Computed values

Q: What does HSE06+D3(BJ) give for substitutional As on the Te site in HfTaSe3Te in P3m1 (sublattice concentration 1/4) (remark: doubtful: it includes the strain energy of another functional's geometry)?
A: The substitution energy E_sub is 0.45 eV.

Q: What does PET-OMat-S+D3(BJ) (machine-learned potential) give for In substituting for Ge (next to 1 Ge and 3 P) in Ge3AsP2 in C2/m (1 in 18)?
A: The substitution energy E_sub is 0.39 eV.

Task: estimate the HSE06 hybrid DFT result for substitutional Au on the Ag site in Ni3AgCu2Sn2 in P-4m2 (sublattice concentration 1/4) (remark: doubtful: it relaxed to a cell whose proportions differ from the given one's by over 8%).
Answer: substitution energy E_sub -0.32 eV

Q: What does TM give for Ga substituting for Cd in H2Cd2SO6 in C2/c (1 in 8) (remark: doubtful: it includes the strain energy of another functional's geometry)?
A: The substitution energy E_sub is 0.61 eV.

Q: What does DFT (PBEsol) give for Cr substituting for Ir in fcc Ir in Fm-3m (1 in 27)?
A: The substitution energy E_sub is -1.08 eV.

Q: What does r2SCAN meta-GGA give for substitutional Br on the O site (site 1 of 2) in Cu4O3 in I4_1/amd (sublattice concentration 1/12)?
A: The substitution energy E_sub is 2.85 eV.

Q: What does PET-OMat-S (machine-learned potential) give for substitutional Ga on the Al site (site 1 of 3) in In3Al3NP5 in P3m1 (sublattice concentration 1/9)?
A: The substitution energy E_sub is 0.43 eV.

Q: What does DFT (PBEsol) give for substitutional Si on the C site (site 3 of 3) in Ti5RuAlC3 in R3m (sublattice concentration 1/12)?
A: The substitution energy E_sub is 3.47 eV.

Q: What does r2SCAN meta-GGA give for substitutional Si on the P site (site 3 of 6) in In5Al2NP6 in P1 (sublattice concentration 1/12)?
A: The substitution energy E_sub is 2.52 eV.

Task: estimate the MS-PBEl result for substitutional Bi on the Zr site (8-fold site) in D88 Zr5Si3 (sublattice concentration 1/20) (remark: doubtful: it includes the strain energy of another functional's geometry).
Answer: substitution energy E_sub 3.05 eV

Q: What does PET-OMat-S (machine-learned potential) give for substitutional Ge on the Te site in 2H-tungsten ditelluride (sublattice concentration 1/16) (remark: doubtful: it includes the strain energy of another functional's geometry)?
A: The substitution energy E_sub is 1.86 eV.

Task: estimate the r²SCAN+D3(BJ) result for Se substituting for Te in PtTe in R-3m (1 in 26).
Answer: substitution energy E_sub 0.14 eV

Q: What does HSE06 hybrid DFT give for substitutional Cd on the Zn site in silver tetraiodozincate in Pmn2_1 (sublattice concentration 1/4)?
A: The substitution energy E_sub is 0.03 eV.

Q: What does DFT (PBEsol) give for substitutional Fe on the Ni site in hexagonal Ni3In (sublattice concentration 1/18)?
A: The substitution energy E_sub is 0.24 eV.

Task: estimate the DFT (PBEsol) result for substitutional Sb on the Te site in Cd5S3Te2 in Cm (sublattice concentration 1/6).
Answer: substitution energy E_sub 1.47 eV

Task: estimate the DFT (PBEsol) result for S substituting for O (site 1 of 2) in ScGe2TaO8 in I-4m2 (1 in 32).
Answer: substitution energy E_sub 4.17 eV